## tetragonal AuNiPt4 in P4/mmm, (1 0 1) face, t_film = 10.7 Å
PBEsol results
surface energy per unit area: 2.00 J/m^2

## orthorhombic AlCo2Zr2 in Immm
EAM (force field) results
mean atomic volume: 16.6 Å^3/atom

## cubic AlCrMnTi in F-43m
MACE-MPA-0 (machine-learned potential) results
lowest zone-centre optic mode frequency (negative when imaginary): 201.9 cm^-1

## orthorhombic MnO8Sb2V in Cmmm
r2SCAN+rVV10 results
magnetic moment per atom: 0.50 μ_B/atom